With r2SCAN on r2SCAN+rVV10 geometries, we obtain for a t-ZrO2 (101) slab in vacuum (P42/nmc, 6 cation layers) (orientation indexed to a 3.6 × 3.6 × 5.2 Å cell, clean slab, 1 substitutional Hf at Zr sites in each 45 Å² lateral cell, dopants in the middle of the slab) (remark: not checked against measurements) a solution energy (taking up monoclinic HfO2 and giving off monoclinic ZrO2) of 0.069 eV per Hf and a doping-induced change in vacuum-level offset (absolute value) of 0.00 eV.